At the rSCAN level, TiFePtNi in P4mm shows a net magnetic moment of 0.71 μB/atom. At the r²SCAN level, BaSrFeSbO6 in F-43m shows a net magnetic moment of 0.50 μB/atom. According to MS-B86bl, Ta3NbCo8Ga4 in Pm-3m (spins ferromagnetic) has a net magnetic moment of 0.50 μB/atom. According to r²SCAN, MnRh2WO8 in Cmmm (-2.4% biaxial strain in the (100) plane) has a net magnetic moment of 0.28 μB/atom.